| Compound | Theory | Remark | Static dielectric constant |
|---|---|---|---|
| a-(In2O3)0.527(HfO2)0.321(WO3)0.153 | DFT-r2SCAN | a learned potential made the glass | 17.9 |
| a-(In2O3)0.528(SnO2)0.283(ZnO)0.142(Al2O3)0.047 | DFT-r2SCAN | a learned potential made the glass | 16.2 |